[PBEsol on r²SCAN+rVV10 geometries] ferroelectric o-phase (Pca21) HfO2 (001) layer between two grounded Mo-terminated MoN (0001) contacts, 8-cation-layer monodomain film, abrupt interfaces, NiAs-type MoN electrodes strained to match, cubic fluorite as the polarization reference (remark: the same calculation in r2SCAN+rVV10 missed its lab check; the electrode is strained by up to 5.7%; includes any change in the interface's bonding): change in the electron barrier on polarization switching (pointing away from the electrode minus toward it) = -0.62 eV
[r²SCAN+rVV10] initially bare diamond(100), with symmetric dimers (2×1), after adsorbing 2.0 Cl per nm², 1.01 nm² cell (remark: r2SCAN+rVV10's magnetism here may be an artefact): mean Bader charge (added Cl bonded to 1 C) = -0.22 e, mean Cl-C bond length (added Cl bonded to 1 C) = 1.767 Å
[r²SCAN+rVV10] hydrogen-passivated silicon (110) surface outside the reaction site, reaction SiH2Cl2(g) → SiHCl2* + H* (dissociative adsorption) at two top atoms that face each other across a trough (bare Si and bare Si), A = 1.25 nm² per surface cell (remark: not checked against measurements): adsorption energy before reaction (negative if bound) = -0.28 eV, reaction energy (from the separated reactants to the product) = -2.33 eV
[transition-state theory on RPBE//r²SCAN+rVV10] β-Si3N4(0001) with 6.0 Si-H and 6.0 NH per nm², etch step (*N)2(*NH)SiH + HCl(g) → (*N)(*NH)SiHCl + *NH (HCl breaking the Si-N back bond (to *N)), 1.50 nm² cell (remark: r2SCAN+rVV10 missed its lab check on barriers): log10 of the rate of crossing the barrier in s⁻¹ (from the gas at 1 Torr, per free site, 25 °C) = -24.2, log10 of the rate of crossing the barrier in s⁻¹ (from the gas at 1 Torr, per free site, 250 °C) = -12.8, log10 of the rate of crossing the barrier in s⁻¹ (from the gas at 1 Torr, per free site, 600 °C) = -6.6
[r²SCAN] amorphous-phase Ga2O3, O atom (bonded to 4 Ga; 3.95 Å from the defect) at an O vacancy (charge 0; the missing O was bonded to 4 Ga; nearest metals Ga at 1.2 Å, Ga at 1.7 Å, Ga at 2.2 Å, Ga at 2.5 Å and Ga at 3.5 Å) (remark: not checked against measurements; a learned potential made the glass; with the core hole its sign may differ): initial-state O 1s binding-energy shift (relative to its element's mean in the defect-free film) = 0.34 eV, initial-state O 1s binding-energy shift (relative to the same atom without the defect) = 0.23 eV
[r²SCAN+rVV10] Pca2₁ ZrO2 with 6.25% Al on cation sites and 3.12% Cl on anion sites, stress-free, one Zr30Al2O62Cl2 SQS, most favourable unconstrained ferroelectric reversal path identified in a cell of 32 f.u. (remark: not checked against measurements): switching barrier = 52.4 meV per formula unit
[HISS] vacant Ga site near the interface of pseudomorphic Al0.5Ga0.5N on GaN(0001), 3.5 Å into Al0.5Ga0.5N from interface 2, N-face GaN (000-1) / Al0.5Ga0.5N, 4-fold N coordination (remark: one site in one model; a metastable level in HSE06; a broken-symmetry spin state; the same calculation in HSE06 missed its lab check): transition level above valence band of GaN (+1/0) = 1.23 eV
[HSE] near-interface N_O in an a-Al2O3/a-InGa3Zn2O8 stack, d_int = 6.3 Å (in a-InGa3Zn2O8, from interface #1) (remark: one site in one model; one charge is only metastable; the glass itself may hold the carrier; includes a wider rearrangement of the stack; an unsure charge correction; this method missed its lab check): transition level above valence band of amorphous InGa3Zn2O8 (+4/+3) = 3.19 eV
[r²SCAN] amorphous In-Ga-Zn-O (In:Ga:Zn = 4:1:1), O atom (bonded to 1 In, 1 Ga and 2 Zn; 3.09 Å from the defect) at an O vacancy (charge 0; the missing O was bonded to 2 In, 1 Ga and 1 Zn; nearest metals Zn at 1.7 Å, Ga at 1.7 Å, In at 2.4 Å, In at 2.4 Å and Ga at 3.3 Å) (remark: not checked against measurements; a learned potential made the glass; with the core hole its sign may differ): initial-state O 1s binding-energy shift (relative to its element's mean in the defect-free film) = 0.07 eV, initial-state O 1s binding-energy shift (relative to the same atom without the defect) = -0.07 eV
[r²SCAN] amorphous In-Ga-O with In:Ga = 1:5, O atom (bonded to 1 In and 3 Ga; to 1 In and 2 Ga without the defect; 2.65 Å from the defect) at an O vacancy holding one H (charge -1; as H on metal; the missing O was bonded to 4 Ga; nearest metals Ga at 1.4 Å, Ga at 1.8 Å, Ga at 2.3 Å, Ga at 2.5 Å and Ga at 3.3 Å) (remark: not checked against measurements; a learned potential made the glass; it may ionize in a larger cell; metals trap two of the electrons, and in HSE06 such forms are almost never as stable as charge +1; without the cell's charged background, about 0.2 eV higher per unit of positive charge; with the core hole its sign may differ): initial-state O 1s binding-energy shift (relative to its element's mean in the defect-free film) = -0.45 eV, initial-state O 1s binding-energy shift (relative to the same atom without the defect) = 0.01 eV
[ωB97M-V/C-PCM//B3LYP-D4] Si-C bond breaking by OH⁻ in the water-solvated Si(OH)3-CH3 cluster model of a low-permittivity organosilicate, 4 additional explicit H₂O, etchant at 1 mol L⁻¹, associative reaction path (remark: this method missed its lab check): Gibbs energy of the reactant complex relative to the separated reactants (25 °C) = -11.2 kJ/mol, Gibbs energy of the first transition state relative to the separated reactants (Si-O forms, 25 °C) = 48.5 kJ/mol, Gibbs energy of the intermediate relative to the separated reactants (adduct, 25 °C) = 33.1 kJ/mol, Gibbs energy of the second transition state relative to the separated reactants (Si-C breaks and H transfer, 25 °C) = 116.8 kJ/mol, Gibbs energy of the product complex relative to the separated reactants (25 °C) = -99.1 kJ/mol
[HSE06 on r²SCAN geometries] aluminum arsenide [F-43m], Al knock-on, 144-atom simulation box at 0 K, one trajectory at recoil energy 29.7 eV, 4 bonded As neighbours, knock-on along [-1 0.15 0.55] at 46° to the direction towards one of them, As atom 4.6 Å forward along the recoil axis and 1.1 Å off it (remark: not checked against measurements): energy stored in the relaxed damage = 11.68 eV